First-principles data

Formula; Symmetry; System; Theory; Remark; Result
bare Pt(111) facet; -; "reaction SiH3* → SiH2* + H* (further dissociation; following SiH4 → SiH3* + H*; the grafted Si is bonded to one Pt of the surface), surface supercell of 1.07 nm²"; rev-vdW-DF2//r²SCAN+rVV10; "not checked against measurements; its electronic state is in doubt"; reaction energy ΔE -0.88 eV
amorphous In-Zn oxide (In:Zn = 5:1); -; "In atom (neighbours O at 2.08, 2.09, 2.12, 2.17 and 2.19 Å; nearest metal Zn at 3.26 Å; 2.47 Å from the defect) at an O vacancy (charge +2; the missing O was bonded to 3 In; nearest metals In at 2.5 Å, In at 2.6 Å, In at 2.6 Å, In at 3.4 Å and In at 3.4 Å)"; LAK on r²SCAN geometries; "such values missed their lab check, which had only other elements; a learned potential made the glass; the sign means little, as η is near 1"; "¹¹⁵In quadrupolar coupling constant C_Q -89 MHz; asymmetry η_Q of the quadrupole coupling tensor 0.99"
Si_2O≡Si dangling bond near the Si(001)/Al2O3 interface; -; 0.6 Å into the Si from interface 2, the lower (001) face of Si against Al2O3, total charge 0, reaction: Si• + HCl → Si-Cl + H; HSE06; "one path at one site in one model; the released atom ends up bonded, not free; an end point may not be fully relaxed; more than one step, with one saddle converged; not checked against measurements"; energy at the top of the minimum-energy path relative to the unreacted neutral dangling bond and isolated HCl 1.05 eV
clean m-HfO2(-111); -; "C atom (bonded to 3 H and N; one of 3 alike) of intact adsorbed NMe3, adsorbed at an areal density of 0.76/nm²"; r²SCAN ΔSCF on r²SCAN+rVV10 geometries; not checked against measurements; "core-level C 1s binding-energy shift (relative to C bonded to 3 H and N in gaseous NMe3) -0.01 eV; initial-state part of the C 1s shift (relative to C bonded to 3 H and N in gaseous NMe3) 1.37 eV; final-state (screening) part of the C 1s shift (relative to C bonded to 3 H and N in gaseous NMe3) -1.38 eV"
Si(100)-(2×1):F with F–Si–Si–F dimers; -; "surface Si atom (bonded to F and 3 Si, and to N of the adsorbate; 1.2 Å below the adsorbate-free surface's top heavy atom) beside intact adsorbed HfCp(NMe2)3, adsorbed at an areal density of 0.85/nm²"; r²SCAN+rVV10; "partly dissociated, with a bond stretched by over 18%; at best metastable, as a reacted form is lower"; "Si–F bond length 1.91 Å; minimum bond distance r_min(Si–Si) 2.38 Å; length of the longest silicon–silicon bond 2.50 Å; substrate–adsorbate bond distance d(Si–N) 1.85 Å"
ruthenium metal; P6_3/mmc, #194; W_Ru-H_i pair, 96-site cell, d_pair = 3.57 Å, 2 host neighbors in common, CN(H–Ru) = 6; r2SCAN; -; shortest H-Ru interatomic distance 1.93 Å
diffusion of the pair of substitutional Cl and a vacancy on Si sites in bulk C54 TiSi2; -; -; PBEsol; the same calculation in r2SCAN missed its lab check; barrier to migration 1.19 eV
β-trisilicon tetranitride; -; Si-site Tc (Tc(Si)), spin-polarized, total moment 1 μB at charge state +2 and 2 μB at charge state +1; r2SCAN; "one charge would lose its carrier to a band; such energies were too low in their lab check"; "vertical emission energy for recombination of a conduction band electron with the defect in charge state +2 4.49 eV; E_abs for hole photoemission to the valence band from q = +2 (vertical) 0.50 eV"
gas-phase protonolysis TS for BCl2F + HF → BClF2 + HCl; -; singlet PES; ωB97X-D3(BJ); -; "forming H–Cl bond length 1.57 Å; Mayer bond order of the forming H-Cl bond 0.48"
α-quartz SiO2(10-10) with 7.6 × 10¹⁴ vicinal silanols cm⁻²; -; etch step (*O)3SiF + HCl(g) → (*O)2SiClF + *OH (HCl breaking the Si-O back bond), in-plane cell area of 1.31 nm²; HSE06-D3(BJ)//r²SCAN+rVV10; r2SCAN+rVV10 missed its lab check on barriers; "barrier height ΔE‡ above the adsorbed pre-reaction complex 2.13 eV; energy of the transition state with respect to the infinitely separated reactants 1.62 eV; back-reaction barrier 1.41 eV"
InGaZnO4; P2/m; Mn on Ga's site, Ga and Zn ordered in rows, charge -1, spin 5/2, about Cs symmetry, nucleus: Zn with 4 O at 1.93 to 2.01 Å, 3.33 Å from the atom with the most spin, mean of 2 alike; PBEsol on HSE06 geometries; the isotropic part lacks core polarization; "a_iso(⁶⁷Zn) 2.18 MHz; ⁶⁷Zn dipolar hyperfine coupling T (A∥ = a_iso + 2T) 0.14 MHz"
amorphous indium gallium zinc oxide with an atomic ratio of In:Ga:Zn = 1:4:1; -; "O atom (bonded to 3 Ga; 3.99 Å from the defect) at an O vacancy (charge +2; the missing O was bonded to 3 Ga; nearest metals Ga at 1.6 Å, Ga at 2.3 Å, Ga at 3.0 Å, Ga at 3.2 Å and Ga at 3.3 Å)"; LAK on r²SCAN geometries; "such values missed their lab check; a learned potential made the glass; includes a lasting rearrangement of the glass"; ¹⁷O C_Q -2.75 MHz
gaseous Mn(CO)(NCMe); -; name: (acetonitrile)(carbonyl)manganese; ωB97M-V//ωB97X-D3(BJ); "not checked against measurements; spin-contaminated"; IP_ad (cation rearranges during geometry optimization) 5.32 eV
Si diffusion within the Σ5 symmetric tilt grain boundary with (210) boundary plane and [001] tilt axis in fcc Ir; -; -; r2SCAN; this method missed its lab check; energy of the segregated solute minus that at its most stable site in bulk Ir -1.28 eV
one additional O atom incorporated in an amorphous WN matrix; -; individual cell, minimum-energy site, local environment: W at 2.05, 2.05, 2.15, 2.21 Å; r2SCAN; a learned potential made the glass; "AIM charge of O -1.18 e; approximate volume change per added O atom 3.3 Å³; largest shift in a host atom's position (one tungsten atom) 0.17 Å"
dinickel silicide; Pnma, #62; Zn(i) migration, lattice constants ordered as b < a < c; r2SCAN; not checked against measurements; "diffusion barrier along [010] 0.84 eV; migration barrier in all three dimensions 1.15 eV; solution energy at the highest saddle point, relative to bulk Zn 4.65 eV; true interstitial energy above the ground-state configuration on a host lattice site 0.62 eV; direct interstitial hopping barrier (no intermediate substitutional configuration) 0.55 eV"
Cd-doped rocksalt ZnS with 41.7% of the cation sites substituted; -; 0 GPa, Zn28Cd20S48 quasirandom supercell, single configuration; r²SCAN+rVV10; not checked against measurements; cell parameter a 5.306 Å
reaction Al(iPr-amd)(CH3)2* → Al(CH3)2* + iPr-amd* on Al/Cu-terminated η2-CuAl(001) (axes b < c < a); -; iPr-amd: N,N'-diisopropylacetamidinate; RPBE//rev-vdW-DF2; the top lies below the separated reactants or products; apparent activation energy relative to the gas-phase reactant 0.92 eV
F-43m GaP host with sulfur incorporated at 1.56% of the phosphorus lattice positions (3.9×10²⁰ cm⁻³); -; without spin-orbit coupling, periodic arrangement of neutral dopant atoms, undoped bulk r2SCAN cell dimensions; TASK on r²SCAN geometries; not checked against measurements; "L-valley energy relative to the conduction band minimum in the undoped host 0.232 eV; dopant-induced change in the L-valley offset from the conduction band edge 0.021 eV; energy separation of the Γ valley from the lowest conduction band minimum in the undoped crystal 0.797 eV; change with doping in the energy of the zone-centre valley relative to the conduction band edge 0.036 eV"
bare Mo(110); -; "band of the symmetric Mo-N stretch of NH bonded to two Mo and N (mixed with the skeletal bend at NH bonded to two Mo and N; one mode per cell) at the reacting site after the step N2H4 → NHNH2* + H* (N2H4 dissociates at a bond to H), 1.1 nm² cell"; PBEsol; "such values missed their lab check in r2SCAN+rVV10; the product may have lower forms"; harmonic frequency 504 1/cm
VC; Fm-3m; cleavage on the (110) plane, cut between atomic planes 1.47 Å apart, with V and C outermost on both sides; r2SCAN; r2SCAN probably overstates the clean faces' magnetism; "rigid decohesion energy at an opening of 0.15 Å 0.251 J m⁻²; rigid decohesion energy at an opening of 0.3 Å 0.843 J m⁻²; rigid decohesion energy at an opening of 0.45 Å 1.597 J m⁻²; rigid decohesion energy at an opening of 0.53 Å 2.022 J m⁻²; rigid decohesion energy at an opening of 0.6 Å 2.394 J m⁻²; rigid decohesion energy at an opening of 0.8 Å 3.392 J m⁻²"
reaction Ni(dmap)2* → Ni(CH3N(CH3)CH2C(CH3)O)(dmap)* + H* on Al/Ni-terminated NiAl(110) precovered with 21.9 Ni per nm²; -; 1.64 nm² cell, dmap: 1-dimethylamino-2-propoxide; rev-vdW-DF2; this method missed its lab check on clean surfaces' barriers; "E_a from the adsorbed reactant 0.82 eV; apparent activation energy relative to the gas-phase reactant -1.96 eV"
amorphous GaZnO_x (Ga/Zn = 5/1); -; "O atom (bonded to 3 Ga; 1.81 Å from the defect) at an O vacancy (charge +2; the missing O was bonded to 3 Ga; nearest metals Ga at 2.2 Å, Ga at 2.4 Å, Ga at 2.5 Å, Ga at 2.5 Å and Ga at 2.8 Å)"; HSE06 on r²SCAN geometries; "such values missed their lab check; a learned potential made the glass; includes a lasting rearrangement of the glass"; ¹⁷O C_Q 3.35 MHz
amorphous indium gallium zinc oxide with an atomic ratio of In:Ga:Zn = 3:1:1; -; "O atom (of a hydroxyl; neighbours Zn at 1.96 Å (which has 4 O), Zn at 2.06 Å (4 O), In at 2.22 Å (6 O); H at 0.984 Å; 0.98 Å from the defect) at interstitial H (charge +1; as a hydroxyl; nearest metals Zn at 2.4 Å, Zn at 2.4 Å, In at 2.7 Å, In at 2.9 Å and Ga at 3.0 Å)"; LAK ΔSCF on r²SCAN geometries; "a learned potential made the glass; without the cell's charged background, about 0.2 eV higher per unit of positive charge"; E_B(O 1s) − ⟨E_B(O 1s, defect-free film)⟩ 1.64 eV
amorphous InGaO_x (In/Ga = 1/2); -; "Ga atom (neighbours O at 1.80, 1.83 and 1.85 Å; H at 1.70 Å; nearest metal Ga at 3.03 Å; 1.7 Å from the defect) at an O vacancy holding one H (charge +1; as H on metal; the missing O was bonded to 1 In and 3 Ga; nearest metals Ga at 1.9 Å, Ga at 1.9 Å, Ga at 2.4 Å, In at 2.7 Å and Ga at 3.2 Å)"; LAK on r²SCAN geometries; "such values missed their lab check; a learned potential made the glass"; "⁷¹Ga quadrupolar coupling constant C_Q 17.0 MHz; asymmetry η_Q of the quadrupole coupling tensor 0.10"
amorphous InGaO_x (In/Ga = 2/1); -; O atom (bonded to 2 In and 1 Ga at 1.93 to 2.13 Å), undefected host, quenched structure no. 8; LAK on r²SCAN geometries; "such values missed their lab check; a learned potential made the glass"; ¹⁷O C_Q 5.35 MHz
the reaction Ni(Me-amd)2* → Ni(Me-amd)* + Me-amd* on Ni/Si-terminated NiSi(111) precovered with 1.3 Me-amd per nm²; -; 1.54 nm² cell, Me-amd: N,N'-dimethylacetamidinate; harmonic transition-state theory on rev-vdW-DF2; "this method missed its lab check on clean surfaces' barriers; the surface itself rearranges; may be too fast, as any rise to the separated fragments isn't counted"; "log10 of the forward rate coefficient in s⁻¹ at 200 °C 7.9; log10 of the forward rate coefficient in s⁻¹ at 300 °C 8.9; log10 of the forward rate coefficient in s⁻¹ at 400 °C 9.6; log10 γ (reaction probability per gas-phase collision with the surface, no blocking by the layer, 300 °C) 0.0"
ordered Hf0.5Zr0.5O2; Pc, #7; complex formed by Zr-site Al and O-site N (Al(Zr)–N(O)), polar orthorhombic phase, Hf and Zr in alternate (001) planes, charge -1, spin 1/2, on the O site with 1 Hf and 2 Zr at a mean 2.11 Å, about C1 symmetry, nucleus: Al with 5 O at 1.92 to 2.06 Å and 1 N at 1.97 Å, part of the defect, 1.97 Å from the atom with the most spin; PBEsol on HSE06 geometries; the isotropic part lacks core polarization; "a_iso(²⁷Al) -34.9 MHz; ²⁷Al dipolar hyperfine coupling b (A_∥ = a_iso + 2b) 0.91 MHz"
anatase (titania); -; complex formed by O-site N and O-site N (N(O)–N(O)), charge +1, spin 1/2, about Cs symmetry, nucleus: Ti with 5 O at 1.93 to 2.01 Å and 1 N at 2.05 Å, 2.05 Å from the atom with the most spin; PBEsol on HSE06 geometries; "hardly checked against measurements for such a metal; this charge is never the stable one; the orbital term is left out, and may be large"; ⁴⁷Ti anisotropic hyperfine coupling b (A∥ = a + 2b) 2.72 MHz
wurtzite aluminium nitride; -; complex formed by Al-site Zr and the H interstitial (Zr(Al)–H(i)), charge -1, Cs symmetry, local vibrational mode: the highest of 3, mainly a stretch of Zr-H; PBEsol at r²SCAN's lattice; -; harmonic vibrational frequency 1820 1/cm
O vacancy in amorphous In–Hf–O with a cation ratio In:Hf of 5:1; -; mean of the values at the individual sites; DD-PBE0; "a learned potential made the glass; not checked against measurements"; minimum activation energy for a single vacancy jump, charge state +2 0.52 eV
elementary step SiH4* → SiH3* + H* on the Si termination of tetragonal WSi2(112) at 18.5 nm⁻² W precoverage; -; A = 1.24 nm²; r²SCAN+rVV10//rev-vdW-DF2; "not checked against measurements; an adsorbed state may be short-lived; it may split as it lands; the layer is metastable"; reaction energy relative to isolated adsorbed species, without coadsorbate interactions -1.26 eV